DFT results

## CoNi2Si6 [No. 164], (10-10) facet, 6.6 Å film
DFT (LDA) results
remark: doubtful: it includes the strain energy of another functional's geometry
surface energy γ: 2.01 J m⁻²

## Au, (111) facet, 4.7 Å film
DFT (LDA) results
density of states N(E) averaged over approximately EF ± 0.2 eV: 0.306 states/eV per atom

## GaAlAsBi [No. 160], Zn_Ga defect, 1 in 7
DFT-PBEsol results
substitutional energy: 0.14 eV

## rutile-type RuO2, N_O defect, 1 in 16
DFT-PBEsol results
substitutional energy: 2.33 eV

## HgS [P63mc], (10-10) surface, 11.0 Å film
PET-OMAD-S (machine-learned potential) results
surface energy γ: 0.24 J m⁻²

## InGaB2N4 [No. 82], In_B (q = 0) defect (site 2 of 2), 32-atom cell, from the pure elements
DFT-PBEsol results
E_form: 5.52 eV

## Fe2Co [No. 69]
DFT (LDA) results
density of states N(E) averaged over approximately EF ± 0.2 eV: 0.950 states/eV per atom
mean Fermi velocity ⟨vF⟩: 3.192 10⁵ m/s
degree of spin polarisation around EF: -29.17 %
largest local magnetic moment (spin contribution): 2.401 Bohr magnetons

## Ta2NbC3 [P-3m1]
DFT-PBEsol results
bulk modulus K: 337 GPa

## ε-FeSi-type NiSi, (001) facet, 8.9 Å film
DFT-PBEsol results
work function φ: 4.79 eV
experiment: NiSi (Pnma): work function 4.84 eV (approximate value)

## Si2CGe [R3m], under +0.5% of biaxial strain in the (0001) plane (on the ordered crystal's own axes)
DFT-PBE results
unit-cell parameter a: 3.476 angstrom
unit-cell edge length c: 17.81 angstrom

## WMoSSe3 [P3m1], Sb substituting for W (next to 3 S and 3 Se), 1 in 6
PBE+D3(BJ) results
unit-cell parameter a: 3.299 angstrom
unit-cell edge length c: 25.04 angstrom
average bond length at the dopant site (6 nearest neighbors): 2.673 angstrom
relative change in volume per atom: 2.598 %

## Zr3TaSe8 [No. 10], nanosheet, 1 layer
PBE+D3(BJ) results
energy of cleavage: 0.50 J m⁻²

## WMoSe4 [No. 187], As_Se defect (next to 3 Mo), 1 in 16
r2SCAN+rVV10 results
remark: doubtful
total spin magnetic moment of the cell: 0.222 Bohr magnetons
largest local magnetic moment (spin contribution): 0.031 Bohr magnetons

## Pd2GeSi [No. 31], (100) facet, 3.5 Å film
DFT-PBEsol results
work function φ: 4.74 eV

## VMo3Co4Si4 [No. 215]
DFT-PBE results
E_f: -0.30 eV/atom

## InGa5Al2P8 [I-4]
DFT-PBEsol results
electron effective mass: 0.32 mₑ

## K2NaInP2 [No. 15], Mg_In defect, 1 in 4
DFT-PBE results
substitutional energy: 0.10 eV

## CoPtSi2, (010) film, about 12 Å thick (on the ordered crystal's own axes), with Pd for the outermost Pt
DFT-r2SCAN results
density of states N(E) averaged over approximately EF ± 0.2 eV: 0.265 states/eV per atom

## NiPd [No. 164], Cu_Pd defect (next to 3 Ni and 9 Pd), 8.33% Cu
DFT-PBE results
unit-cell parameter a: 2.669 angstrom
unit-cell edge length c: 12.81 angstrom
average bond length at the dopant site (12 nearest neighbors): 2.682 angstrom
relative change in volume per atom: -1.100 %

## AlAs, (110) facet, 18.1 Å film
DFT-PBEsol results
ionisation energy: 5.35 eV
experiment: AlAs (F-43m): ionisation energy 6 eV

## LiAsSe2 [No. 12], Li_i (q = 0) defect, 32-atom cell
DFT-PBEsol results
calculated gap between the highest occupied and lowest unoccupied levels: 0.000 eV

## Ca2Cd2AlAs [No. 174], Pb_As defect (next to 3 Ca and 6 Cd), 1 in 6
PET-OMAD-S (machine-learned potential) results
substitutional energy: 0.71 eV

## In2SbAs [P-4m2], neutral Sb vacancy, under +2% of biaxial strain in the (001) plane, 32-atom cell
DFT-PBE results
average outward relaxation of the first-neighbor shell around the defect: -0.037 angstrom
maximum host-atom displacement: 0.657 angstrom

## GaB2As3 [No. 156], B_As (q = 0) defect (site 5 of 6), 36-atom cell, from the pure elements
DFT-r2SCAN results
E_form: 2.23 eV